Simulation summary

| Compound | Space group | Functional | Width of the hyperbolic range of photon energy [eV] | Chroma C* | Lightness L* | Redness a* | Yellowness b* | Least plasma energy over polarisations [eV] |
|---|---|---|---|---|---|---|---|---|
| Co7Pt3 | #12 | r2SCAN meta-GGA | 0.00 | 2 | 84 | 1 | 2 | 5.52 |